Within HSE, the (1 0 0) surface of monoclinic PdGeBi [C2/m, No. 12] (17.5 Å film) (remark: doubtful: it includes the strain energy of another functional's geometry) is found to have a surface energy of 0.49 J/m^2. Within HSE, the (010) surface of MgCdSSe [Cm] (8.3 Å film) is found to have a calculated minimum direct band gap of 3.218 eV. The (11-20) surface of rhombohedral cadmium sulfide [R3m, No. 160] (6.2 Å film) was studied in r²SCAN, where its surface energy equals 0.47 J/m^2. Ga4Se3S [Cm] was studied in DFT-LDA, where its cell volume per atom equals 22.9 A^3/atom.